| compound | symmetry | case | method | remark | result |
|---|---|---|---|---|---|
| rhombohedral TaW2N3 | R32, #155 | substitutional titanium on the tantalum site (Ti_{Ta}), under +2% of biaxial strain in the (0001) plane, 1 in 4 | revPBE | - | density of states within about 0.4 eV of the Fermi level 0.443 states/eV per atom |
| Pt7Au | Fm-3m | Ni substituting for Pt (next to 12 Pt), 1 in 28 | PBEsol | - | density of states within about 0.4 eV of the Fermi level 1.274 states/eV per atom; spin polarisation near the Fermi level -5.06 % |
| Hf3TiN4 | R-3m | - | PBE | - | density of states within about 0.4 eV of the Fermi level 0.341 states/eV per atom |
| monoclinic GaAl | Pm, #6 | - | r2SCAN | doubtful | density of states within about 0.4 eV of the Fermi level 0.314 states/eV per atom |